Calculated properties

C8H7ClO2 in P21/c by r2SCAN+rVV10 => theoretical band gap Eg 4.45 eV
ordered CsSnI0.5Cl2.5 in No. 38 by r2SCAN+rVV10 => theoretical band gap Eg 1.22 eV